- Tl2HSBr, (100) film, about 12 Å thick (on the ordered crystal's own axes), with In for the outermost Tl: GGA-PBEsol thickness between the outermost atoms 10.65 Å, substituent–host NN distance in the slab 3.057 Å
- Hf1 S3 Se3 Sn2, neutral $\mathrm{Sn_{S}}$ (next to 3 Sn) in a sheet, 27 atoms/cell: r²SCAN thickness between the outermost atoms 4.004 Å, average outward movement of the atoms coordinating the defect site 0.171 Å, maximum change in position of a host atom 0.574 Å
- S1 Sb2 Se1 Te1, neutral $\mathrm{Va_{S}}$ (site 1 of 2) in a sheet, 20 atoms/cell: GGA-PBEsol thickness between the outermost atoms 6.896 Å, average outward movement of the atoms coordinating the defect site -0.129 Å, maximum change in position of a host atom 0.215 Å
- Ge1 S1, neutral $\mathrm{Va_{S}}$ in a sheet, 32 atoms/cell: HSE thickness between the outermost atoms 1.370 Å, average outward movement of the atoms coordinating the defect site -0.288 Å, maximum change in position of a host atom 0.300 Å
- In2S2Se, neutral Se vacancy in a sheet, 35-atom cell: r²SCAN thickness between the outermost atoms 6.329 Å, average outward movement of the atoms coordinating the defect site 0.180 Å, maximum change in position of a host atom 0.182 Å
- Au1 S2 Sb2, 2D form: GGA-PBEsol thickness between the outermost atoms 7.252 Å
- Hf1 Se8 Ti1 V2, neutral $\mathrm{Va_{Se}}$ (next to 2 Hf and 1 V) in a sheet, 36 atoms/cell: GGA-PBEsol (remark: doubtful) thickness between the outermost atoms 3.425 Å, average outward movement of the atoms coordinating the defect site 0.333 Å, maximum change in position of a host atom 0.437 Å
- Sb2 Se1 Te2, neutral $\mathrm{Va_{Sb}}$ (next to 2 Se and 4 Te) in a sheet, 20 atoms/cell: r²SCAN thickness between the outermost atoms 7.719 Å, average outward movement of the atoms coordinating the defect site -0.219 Å, maximum change in position of a host atom 1.725 Å
- Mg1 O6 Sn4 Zn1, neutral $\mathrm{Va_{Sn}}$ (site 1 of 4) in a sheet, 36 atoms/cell: HSE thickness between the outermost atoms 2.711 Å, average outward movement of the atoms coordinating the defect site 0.404 Å, maximum change in position of a host atom 0.529 Å
- Ra2TeH2, (101) film, about 8 Å thick (on the ordered crystal's own axes), with Cl for the outermost H: GGA-PBEsol thickness between the outermost atoms 8.076 Å, substituent–host NN distance in the slab 3.076 Å
- Cs2TlVF6, (110) film, about 13 Å thick, with H for the outermost F: GGA-PBEsol thickness between the outermost atoms 11.79 Å, substituent–host NN distance in the slab 1.729 Å
- C1 Nb2 S1 Se1, neutral $\mathrm{Va_{Se}}$ in a sheet, 35 atoms/cell: r²SCAN thickness between the outermost atoms 5.775 Å, average outward movement of the atoms coordinating the defect site 0.097 Å, maximum change in position of a host atom 0.109 Å
- MnNb2S6, neutral S vacancy (site 2 of 3) in a sheet, 27-atom cell: GGA-PBEsol (remark: not the ground state) thickness between the outermost atoms 3.667 Å, average outward movement of the atoms coordinating the defect site 0.095 Å, maximum change in position of a host atom 0.318 Å
- Mo2SSeTe2, neutral Se vacancy in a sheet, 36-atom cell: HSE thickness between the outermost atoms 3.881 Å, average outward movement of the atoms coordinating the defect site -0.042 Å, maximum change in position of a host atom 0.116 Å
- Ge1 O1, $\mathrm{Al_{Ge}}$ in a sheet, 6.25% Al-doped: HSE thickness between the outermost atoms 2.360 Å, average of the 3 shortest interatomic distances from the doping site 1.788 Å, per-atom area change ΔA/A$_0$ 0.843 %
- Sc2PTe2, Cl substituting for Te in a sheet, 4.17% Cl: r²SCAN thickness between the outermost atoms 6.964 Å, average of the 3 shortest interatomic distances from the doping site 2.583 Å, per-atom area change ΔA/A$_0$ 0.573 %
- Te6 Ti1 Zr2, neutral $\mathrm{Ti_{Zr}}$ in a sheet, 27 atoms/cell: r²SCAN thickness between the outermost atoms 3.586 Å, average outward movement of the atoms coordinating the defect site -0.097 Å, maximum change in position of a host atom 0.099 Å
- Cl2 H1 La1 [R3m, No. 160], 2D form, 2 layers thick: HSE06+D3 thickness between the outermost atoms 10.16 Å, mean interlayer distance 6.624 Å
- Al1 Ga1 Se3, neutral $\mathrm{Al_{Ga}}$ in a sheet, 30 atoms/cell: r²SCAN thickness between the outermost atoms 8.678 Å, average outward movement of the atoms coordinating the defect site -0.030 Å, maximum change in position of a host atom 0.053 Å
- Hf2 Nb1 Te6, neutral $\mathrm{Va_{Te}}$ (next to 3 Hf) in a sheet, 27 atoms/cell: r²SCAN thickness between the outermost atoms 4.105 Å, average outward movement of the atoms coordinating the defect site 0.390 Å, maximum change in position of a host atom 0.495 Å
- S3 Se1 Ta1 W1, neutral $\mathrm{Va_{S}}$ (site 1 of 3) in a sheet, 36 atoms/cell: r²SCAN thickness between the outermost atoms 3.307 Å, average outward movement of the atoms coordinating the defect site -0.017 Å, maximum change in position of a host atom 0.094 Å
- N2 O6 Pd1 [P2$_1$/c, No. 14], 2D form, 2 layers thick: r²SCAN+rVV10 (remark: doubtful) thickness between the outermost atoms 8.808 Å, mean interlayer distance 4.499 Å
- Pt1 S2 Se4 Ta2, $\mathrm{P_{Se}}$ (3-fold site) in a sheet, 12.5% P-doped: r²SCAN thickness between the outermost atoms 3.650 Å, average of the 3 shortest interatomic distances from the doping site 2.480 Å, per-atom area change ΔA/A$_0$ -1.224 %
- F2 O2 W1, $\mathrm{Nb_{W}}$ in a sheet, 25% Nb-doped: GGA-PBEsol thickness between the outermost atoms 3.534 Å, average of the 2 shortest interatomic distances from the doping site 1.767 Å, per-atom area change ΔA/A$_0$ 0.391 %
- H1 I1 Te1 Zr1 [R3m, No. 160], 2D form, 2 layers thick: r²SCAN+D3(BJ) thickness between the outermost atoms 11.58 Å, mean interlayer distance 7.551 Å
- Sb1 Se4 Ti1, neutral $\mathrm{Va_{Se}}$ (next to 1 Sb and 2 Ti) in a sheet, 36 atoms/cell: GGA-PBEsol thickness between the outermost atoms 3.320 Å, average outward movement of the atoms coordinating the defect site 0.376 Å, maximum change in position of a host atom 0.513 Å
- Hf4 S7 Se1, neutral $\mathrm{Va_{S}}$ (site 4 of 7) in a sheet, 36 atoms/cell: GGA-PBEsol thickness between the outermost atoms 3.133 Å, average outward movement of the atoms coordinating the defect site 0.361 Å, maximum change in position of a host atom 0.379 Å
- Ga1 Rh1 Se3, neutral $\mathrm{Va_{Se}}$ (next to 1 Ga and 3 Rh) in a sheet, 20 atoms/cell: r²SCAN thickness between the outermost atoms 6.871 Å, average outward movement of the atoms coordinating the defect site -0.166 Å, maximum change in position of a host atom 0.613 Å
- SbTeCl, neutral Sb vacancy in a sheet, 36-atom cell: r²SCAN thickness between the outermost atoms 3.846 Å, average outward movement of the atoms coordinating the defect site -0.119 Å, maximum change in position of a host atom 0.931 Å
- As1 P5, neutral $\mathrm{Va_{P}}$ (site 4 of 5) in a sheet, 30 atoms/cell: HSE thickness between the outermost atoms 3.143 Å, average outward movement of the atoms coordinating the defect site 0.019 Å, maximum change in position of a host atom 0.424 Å
- InGa3Se3S, neutral S vacancy in a sheet, 48-atom cell: HSE thickness between the outermost atoms 5.104 Å, average outward movement of the atoms coordinating the defect site -0.171 Å, maximum change in position of a host atom 0.455 Å
- Ag1 As1 F1 La1, slab model of the (100) surface, slab thickness of about 8 Å, indexed in the ordered cell, F atoms nearest the surface replaced with H: GGA-PBEsol thickness between the outermost atoms 7.035 Å, substituent–host NN distance in the slab 2.407 Å